Simulation summary

* orthorhombic VW2MoS8 (Pmm2): PBE+D3(BJ) formation energy -0.97 eV/atom
* monoclinic InCd2SbS4Br2 (Cm): PBE formation energy -0.59 eV/atom
* Sn2GeSe6 (P-31m): LDA (remark: doubtful: it includes the strain energy of another functional's geometry) formation energy -0.25 eV/atom
* cubic SnRbCsI6 (F-43m): TPSS (remark: doubtful: it includes the strain energy of another functional's geometry) formation energy -1.01 eV/atom
* In3AlN4 (C2/m): PET-OMat-S (machine-learned potential) formation energy -0.02 eV/atom
* monoclinic SnTi2HfY4O14 (C2/m): PBE formation energy -3.23 eV/atom
* orthorhombic silicon disulfide: PBE+D3(BJ) formation energy -0.74 eV/atom [experiment: formation enthalpy = -250.6 kJ/mol (298 K)]
* trigonal SnSiGe2 (P3m1): PBEsol formation energy 0.09 eV/atom